Formula	Case	Method	Remark	Result
cubic diindium trioxide	Nᵢ, charge +2, C1 symmetry, local vibrational mode: the 2nd highest of 3, an asymmetric O-N-O stretch	RPBE at r²SCAN's lattice	its lab check passed, but had no case like this	harmonic wavenumber 954 cm-1
an isolated pair of neutral V and In atoms	lowest electronic state found, relative to the separate atoms	scalar-relativistic MP2	not checked against measurements	interaction energy (0.7 Å apart) 588.1 eV; interaction energy (0.8 Å apart) 354.6 eV; interaction energy (0.9 Å apart) 225.1 eV; interaction energy (1 Å apart) 147.9 eV; interaction energy (1.1 Å apart) 99.12 eV; interaction energy (1.2 Å apart) 67.08 eV
reaction Al(N(CH3)2)(Cp)* → Al(Cp)* + N(CH3)2* on Al-terminated Al3Ta(110)	-	r²SCAN+rVV10//rev-vdW-DF2	this method puts whole depositions too far uphill	reaction energy (each species adsorbed separately) 0.53 eV
F-terminated amorphous Al₂O₃ (7.2 F nm⁻²)	surface Al atom (bonded to F and 4 O, and to N of the adsorbate; 1.6 Å below the adsorbate-free surface's top heavy atom) beside intact adsorbed trisilylamine, coverage 0.90 per nm²	r²SCAN on r²SCAN+rVV10 geometries	one small patch, and a learned potential made the glass; the surface is metastable, as it has a lower form	Bader charge of Al (ground state) 2.51 e; Bader charge of Al (with the core hole, counting its charge) 2.92 e